## zincblende GaAs, vacancy–tin complex (V_{Ga}–Sn_{Ga}), charge 0, spin 1, about Cs symmetry, nucleus: As with 4 Ga at 2.45 to 2.48 Å, 6.84 Å from the atom with the most spin, mean of 2 alike
PBEsol on HSE06 geometries results
remark: probably depends on the cell's size
C_Q(⁷⁵As): 9.95 MHz
Voronoi atomic spin population ρ: 0.040 electrons